Simulation summary

compound & space group & system & functional & remark & result \\
\hline
O2 Pb1 Sr1 & #11 & - & ensemble Monte Carlo (on r²SCAN's valleys corrected by HSE06) & - & electron peak velocity v_peak 1.10 10⁷ cm/s; applied field needed to bring electrons to 90% of their highest drift velocity 660 kV/cm; Monte Carlo electron mobility along the field 34 cm²/(V s); average electron energy at 100 kV/cm 0.042 eV; average electron velocity over the first 50 nm at 100 kV/cm 0.29 10⁷ cm/s; electron vd (100 kV/cm) 0.30 10⁷ cm/s \\
Al2 Se4 Te1 & #87 & bands: hse06, direction: fastest, kelvin: 300, field: 100, length: 50 & ensemble Monte Carlo (on r²SCAN's valleys corrected by HSE06) & with couplings borrowed from higher states & electron peak velocity v_peak 0.50 10⁷ cm/s; applied field needed to bring electrons to 90% of their highest drift velocity 420 kV/cm; electron vd (100 kV/cm) 0.17 10⁷ cm/s; average electron energy at 100 kV/cm 0.044 eV; average electron velocity over the first 50 nm at 100 kV/cm 0.16 10⁷ cm/s; Monte Carlo electron mobility along the field 19 cm²/(V s) \\
Mg1 O2 Zn1 & #156 & bands: hse06, direction: fastest, kelvin: 300, field: 300, length: 50 & ensemble Monte Carlo (on r²SCAN's valleys corrected by HSE06) & still rising where the simulation ends & electron peak velocity v_peak 2.20 10⁷ cm/s \\
NaCuSi6As6 & P2/m & bands: hse06, direction: fastest, kelvin: 300, field: 100, length: 50 & ensemble Monte Carlo (on r²SCAN's valleys corrected by HSE06) & - & electron peak velocity v_peak 1.03 10⁷ cm/s; applied field needed to bring electrons to 90% of their highest drift velocity 38 kV/cm; drop in electron drift velocity from its peak to its value at twice the peak field 11 %; electron vd (100 kV/cm) 0.96 10⁷ cm/s; average electron energy at 100 kV/cm 0.206 eV; average electron velocity over the first 50 nm at 100 kV/cm 1.29 10⁷ cm/s \\
As2 Be5 Se4 Si1 & #115 & bands: hse06, direction: fastest, kelvin: 300, field: 100, length: 50 & ensemble Monte Carlo (on r²SCAN's valleys corrected by HSE06) & - & electron peak velocity v_peak 1.61 10⁷ cm/s; applied field needed to bring electrons to 90% of their highest drift velocity 51 kV/cm; drop in electron drift velocity from its peak to its value at twice the peak field 15 %; electron vd (100 kV/cm) 1.60 10⁷ cm/s; average electron energy at 100 kV/cm 0.136 eV; average electron velocity over the first 50 nm at 100 kV/cm 1.70 10⁷ cm/s \\
chalcopyrite MgSiAs2 & #122 & bands: hse06, direction: fastest, kelvin: 300, field: 100, length: 50, height: 0.05 & ensemble Monte Carlo (on r²SCAN's valleys corrected by HSE06, with an input set by hand) & with an input chosen by hand & electron peak velocity v_peak 0.79 10⁷ cm/s; applied field needed to bring electrons to 90% of their highest drift velocity 46 kV/cm; drop in electron drift velocity from its peak to its value at twice the peak field 12 %; electron vd (100 kV/cm) 0.78 10⁷ cm/s; average electron energy at 100 kV/cm 0.184 eV; average electron velocity over the first 50 nm at 100 kV/cm 0.90 10⁷ cm/s \\
As1 H1 Th1 & #194 & bands: hse06, direction: fastest, kelvin: 300, field: 100, length: 50 & ensemble Monte Carlo (on r²SCAN's valleys corrected by HSE06) & - & electron peak velocity v_peak 2.30 10⁷ cm/s; applied field needed to bring electrons to 90% of their highest drift velocity 35 kV/cm; threshold field Eth for peak electron velocity 50 kV/cm; drop in electron drift velocity from its peak to its value at twice the peak field 30 %; electron vd (100 kV/cm) 1.61 10⁷ cm/s; average electron energy at 100 kV/cm 0.680 eV \\
HgCd2SeS2 & Imm2 & bands: hse06, direction: fastest, kelvin: 300, field: 100, length: 50 & ensemble Monte Carlo (on r²SCAN's valleys corrected by HSE06) & - & electron peak velocity v_peak 1.98 10⁷ cm/s; applied field needed to bring electrons to 90% of their highest drift velocity 23 kV/cm; average electron velocity over the first 50 nm at 100 kV/cm 3.58 10⁷ cm/s; Monte Carlo electron mobility along the field 910 cm²/(V s) \\
Be1 S2 Zn1 & #25 & bands: hse06, direction: fastest, kelvin: 300, field: 100, length: 50 & ensemble Monte Carlo (on r²SCAN's valleys corrected by HSE06) & - & electron peak velocity v_peak 1.61 10⁷ cm/s; applied field needed to bring electrons to 90% of their highest drift velocity 140 kV/cm; drop in electron drift velocity from its peak to its value at twice the peak field 17 %; electron vd (100 kV/cm) 1.26 10⁷ cm/s; average electron energy at 100 kV/cm 0.083 eV; average electron velocity over the first 50 nm at 100 kV/cm 1.20 10⁷ cm/s \\
Ag2 S4 Sn1 Zn1 & #7 & bands: hse06, direction: fastest, kelvin: 300, field: 100, length: 50 & ensemble Monte Carlo (on r²SCAN's valleys corrected by HSE06) & - & electron peak velocity v_peak 1.73 10⁷ cm/s; applied field needed to bring electrons to 90% of their highest drift velocity 33 kV/cm; threshold field Eth for peak electron velocity 46 kV/cm; drop in electron drift velocity from its peak to its value at twice the peak field 29 %; electron vd (100 kV/cm) 1.16 10⁷ cm/s; average electron energy at 100 kV/cm 0.615 eV \\
Li3MgGeP3 & Cm & bands: hse06, direction: fastest, kelvin: 300, field: 100, length: 50 & ensemble Monte Carlo (on r²SCAN's valleys corrected by HSE06) & with couplings borrowed from higher states, still rising where the simulation ends & electron peak velocity v_peak 1.86 10⁷ cm/s \\
Ga1 In1 Se3 & #9 & bands: hse06, direction: fastest, kelvin: 300, field: 100, length: 50 & ensemble Monte Carlo (on r²SCAN's valleys corrected by HSE06) & - & electron peak velocity v_peak 1.43 10⁷ cm/s; applied field needed to bring electrons to 90% of their highest drift velocity 22 kV/cm; threshold field Eth for peak electron velocity 29 kV/cm; drop in electron drift velocity from its peak to its value at twice the peak field 29 %; electron vd (100 kV/cm) 0.80 10⁷ cm/s; average electron energy at 100 kV/cm 0.654 eV \\
alpha-LiGaO2 & #166 & bands: hse06, direction: fastest, kelvin: 300, field: 300, length: 50 & ensemble Monte Carlo (on r²SCAN's valleys corrected by HSE06) & - & electron peak velocity v_peak 2.24 10⁷ cm/s; applied field needed to bring electrons to 90% of their highest drift velocity 650 kV/cm; electron vd (300 kV/cm) 1.47 10⁷ cm/s; average electron energy at 300 kV/cm 0.073 eV; average electron velocity over the first 50 nm at 300 kV/cm 1.44 10⁷ cm/s; Monte Carlo electron mobility along the field 210 cm²/(V s) \\
Ge1 S4 Si1 & #115 & bands: hse06, direction: fastest, kelvin: 300, field: 100, length: 50 & ensemble Monte Carlo (on r²SCAN's valleys corrected by HSE06) & - & electron peak velocity v_peak 1.45 10⁷ cm/s; applied field needed to bring electrons to 90% of their highest drift velocity 110 kV/cm; threshold field Eth for peak electron velocity 160 kV/cm; drop in electron drift velocity from its peak to its value at twice the peak field 21 %; electron vd (100 kV/cm) 1.22 10⁷ cm/s; average electron energy at 100 kV/cm 0.078 eV \\
Ge2 K2 O3 & #199 & bands: hse06, direction: fastest, kelvin: 300, field: 300, length: 50 & ensemble Monte Carlo (on r²SCAN's valleys corrected by HSE06) & with couplings borrowed from higher states & electron peak velocity v_peak 0.88 10⁷ cm/s; applied field needed to bring electrons to 90% of their highest drift velocity 1200 kV/cm; electron vd (300 kV/cm) 0.40 10⁷ cm/s; average electron energy at 300 kV/cm 0.050 eV; average electron velocity over the first 50 nm at 300 kV/cm 0.39 10⁷ cm/s; Monte Carlo electron mobility along the field 18 cm²/(V s) \\
Li2MgSe2 & R3m & bands: hse06, direction: fastest, kelvin: 300, field: 100, length: 50 & ensemble Monte Carlo (on r²SCAN's valleys corrected by HSE06) & - & electron peak velocity v_peak 1.37 10⁷ cm/s; applied field needed to bring electrons to 90% of their highest drift velocity 95 kV/cm; drop in electron drift velocity from its peak to its value at twice the peak field 14 %; electron vd (100 kV/cm) 1.27 10⁷ cm/s; average electron energy at 100 kV/cm 0.113 eV; average electron velocity over the first 50 nm at 100 kV/cm 1.26 10⁷ cm/s \\
Ba2InHO3 & P4/nmm & bands: r2scan, direction: fastest, kelvin: 300, field: 100, length: 50 & Monte Carlo on r²SCAN's valleys & still rising where the simulation ends & electron peak velocity v_peak 1.33 10⁷ cm/s \\
K3InP2 & Ibam & bands: hse06, direction: fastest, kelvin: 300, field: 100, length: 50, mass: 0.28 & ensemble Monte Carlo (on r²SCAN's valleys corrected by HSE06, with an input set by hand) & with an input chosen by hand & electron peak velocity v_peak 0.99 10⁷ cm/s; applied field needed to bring electrons to 90% of their highest drift velocity 89 kV/cm; threshold field Eth for peak electron velocity 120 kV/cm; drop in electron drift velocity from its peak to its value at twice the peak field 29 %; electron vd (100 kV/cm) 0.96 10⁷ cm/s; average electron energy at 100 kV/cm 0.193 eV \\
Al1 O4 V1 & #63 & bands: hse06, direction: fastest, kelvin: 300, field: 100, length: 50 & ensemble Monte Carlo (on r²SCAN's valleys corrected by HSE06) & with couplings borrowed from higher states & electron peak velocity v_peak 0.39 10⁷ cm/s; applied field needed to bring electrons to 90% of their highest drift velocity 2300 kV/cm; drop in electron drift velocity from its peak to its value at twice the peak field 0.00 %; electron vd (100 kV/cm) 0.05 10⁷ cm/s; average electron energy at 100 kV/cm 0.043 eV; average electron velocity over the first 50 nm at 100 kV/cm 0.05 10⁷ cm/s \\